First-principles data

Compound  Symmetry  System  Functional  Remark  Result
gaseous Mo(NtBu)2(NMe2)2  -  name: bis(tert-butylimido)bis(dimethylamido)molybdenum  G0W0@ωB97X-D3(BJ)//ωB97X-D3(BJ)  not checked against measurements  binding energy of occupied level 13 (counted from the highest, with levels of like energy grouped) 13.6 eV; binding energy of occupied level 14 (counted from the highest, with levels of like energy grouped) 13.8 eV; binding energy of occupied level 15 (counted from the highest, with levels of like energy grouped) 14.7 eV; binding energy of occupied level 16 (counted from the highest, with levels of like energy grouped) 15.0 eV; binding energy of occupied level 17 (counted from the highest, with levels of like energy grouped) 15.2 eV; binding energy of occupied level 18 (counted from the highest, with levels of like energy grouped) 15.3 eV
La on Mo's site in free-standing monolayer 2H-MoTe2  -  -  HSE06  such values missed their lab check  transition level above valence band (-1/-2) 1.34 eV; transition level below conduction band (-1/-2) 0.23 eV; transition level relative to the vacuum level (-1/-2) -3.88 eV
alpha-Al2O3  R-3c, rhombohedral  Zn substitutional on Al (ZnAl), total spin moment of 2 μB in the +1 charge state and 1 μB in the 0 charge state  DD-r2SCAN  such values missed their lab check  vertical emission energy if radiative (electron capture at charge +1) 7.04 eV; vertical photoionization energy (electron release from charge 0) 9.79 eV; vertical emission energy if radiative (hole capture at charge 0) 0.36 eV; vertical photoionization energy (hole release from charge +1) 3.11 eV
amorphous InZnO_x (In/Zn = 1/3)  -  O atom (bonded to 2 In and 2 Zn; 2.89 Å from the defect) at an O vacancy with one H 2.4 Å away (charge -1; as H on metal; the missing O was bonded to 1 In and 3 Zn; the metals nearest to the vacant site are In at 1.7 Å, Zn at 1.8 Å, Zn at 2.0 Å, Zn at 2.3 Å and In at 3.3 Å)  HSE06 on r2SCAN geometries  such values missed their lab check; a learned potential made the glass; it may ionize in a larger cell; metals trap two of the electrons, and in HSE06 such forms are almost never as stable as charge +1  quadrupole coupling C_Q of ¹⁷O -3.06 MHz